DFT results

DFT (r2SCAN) predicts that Y<sub>2</sub>AlGe<sub>3</sub> (space group Pnma) has a density of 5.54 g/cm³, an energy above competing phases of 6 meV/atom, a cohesive energy of 4.63 eV/atom and a states at Fermi level of 0.35 per eV per atom.

r2SCAN+rVV10 gives SrAuAs (space group P6<sub>3</sub>/mmc) a density of 8.18 g/cm³, an energy above competing phases of -122 meV/atom, a cohesive energy of 3.99 eV/atom and a states at Fermi level of 0.03 per eV per atom.

r2SCAN+rVV10 predicts that Se<sub>6</sub>BrCl<sub>2</sub> (space group Cm) has a density of 4.35 g/cm³, an energy above competing phases of 43 meV/atom and a cohesive energy of 2.39 eV/atom.

r2SCAN+rVV10 predicts that rocksalt potassium iodide has a density of 3.21 g/cm³, an energy above competing phases of -277 meV/atom and a cohesive energy of 2.88 eV/atom. When it is measured, the density is 3.13 g/cm³ (cubic, specific gravity) and the cohesive energy is 527 kJ/mol (heats of formation).

r2SCAN+rVV10 predicts that KCuP<sub>2</sub>S<sub>6</sub> (space group P1) has a density of 2.75 g/cm³, an energy above competing phases of 5 meV/atom and a cohesive energy of 3.61 eV/atom.

DFT-PBE predicts that HfWO5 (space group C2/c) has a density of 5.89 g/cm³, an energy above competing phases of 70 meV/atom and a cohesive energy of 7.00 eV/atom.

hybrid DFT (HSE06) gives RbKSn<sub>2</sub>Bi<sub>2</sub> (space group P3m1) a density of 5.38 g/cm³ and an energy above competing phases of 0 meV/atom.

DFT (r2SCAN) predicts that SrFeO<sub>2</sub>Cl (space group Pnna) has a density of 4.18 g/cm³, an energy above competing phases of 31 meV/atom and a cohesive energy of 5.03 eV/atom.

DFT (r2SCAN) predicts that SrIr<sub>4</sub>B<sub>4</sub> (space group I4/m) has a density of 12.61 g/cm³, an energy above competing phases of 77 meV/atom, a cohesive energy of 6.56 eV/atom and a states at Fermi level of 0.36 per eV per atom.

DFT (r2SCAN) predicts that Ba<sub>3</sub>NiS<sub>5</sub> (space group P6<sub>3</sub>/m) has a density of 4.60 g/cm³, an energy above competing phases of 90 meV/atom and a cohesive energy of 4.51 eV/atom.

DFT (r2SCAN) predicts that NiMo<sub>2</sub>O<sub>6</sub> (space group P4<sub>2</sub>/mnm) has a density of 6.03 g/cm³, an energy above competing phases of 13 meV/atom and a cohesive energy of 5.58 eV/atom.

DFT-PBE gives Ta4Ni5Si3 (space group Amm2) a density of 11.62 g/cm³, an energy above competing phases of 51 meV/atom, a cohesive energy of 6.39 eV/atom and a states at Fermi level of 1.17 per eV per atom.